DFT results

| compound | system | theory | remark | elastic constant C44 [GPa] | elastic constant C55 [GPa] | elastic constant C66 [GPa] |
|---|---|---|---|---|---|---|
| In-doped polar orthorhombic ZrO2 (Pca2₁) with In on 6.25% of cation sites and charge-compensating vacancies on 1.56% of O sites | (111) film at 0% biaxial strain, one quasi-random Zr30In2O63 cell, single domain, axis 1 the long one and 3 along the polarization as counted from fluorite | r2SCAN+rVV10 | not checked against measurements | 82 | 79 | 111 |
| polar orthorhombic (Pca21) ZrO2 with Sc on 12.5% of the cation sites and F on 6.25% of the anion sites | stress-free, one quasi-random Zr28Sc4O60F4 cell, single domain, axis 1 the long one and 3 along the polarization as counted from fluorite | r2SCAN+rVV10 | not checked against measurements | 83 | 85 | 117 |
| Mg-doped polar orthorhombic ZrO2 (Pca2₁) with Mg on 3.12% of cation sites and charge-compensating vacancies on 1.56% of O sites | (001) film at -3% biaxial strain, one quasi-random Zr31MgO63 cell, single domain, axis 1 the long one and 3 along the polarization as counted from fluorite | r2SCAN+rVV10 | not checked against measurements | 85 | 96 | 140 |
| Al-doped polar orthorhombic ZrO2 (Pca2₁) with Al on 18.8% of cation sites and charge-compensating vacancies on 4.69% of O sites | stress-free, one quasi-random Zr26Al6O61 cell, single domain, axis 1 the long one and 3 along the polarization as counted from fluorite | PBEsol | not checked against measurements; the polar phase is strongly distorted | 57 | 49 | 77 |